DFT results

According to PBEsol+D3(BJ), rutile GeO2 [P42/mnm] has a calculated direct gap Eg,dir of 1.568 eV. In the lab, it shows a band gap of 4.68 eV (rutile).
At the PET-OMAD-S (machine-learned potential) level, TeSe3 [P4/mmm, tetragonal] (+1.6% uniaxial strain along [001], other dimensions held) shows a strain energy of 2.313 meV per atom and a uniaxial normal stress (compression negative) of 1.881 GPa.
According to DFT-PBE, wurtzite AlP [P63mc] (on the lattice of GaP) has a calculated direct gap Eg,dir of 2.373 eV. Experimentally, unstrained AlP (phase not stated) has a smallest direct gap of 3.62 eV (77 K).
At the DFT-r2SCAN level, Sc5In2N7 [C2/m] (-1.5% biaxial strain in the (001) plane) (remark: doubtful) shows a directionally averaged hole effective mass (harmonic mean) of 0.625 m0.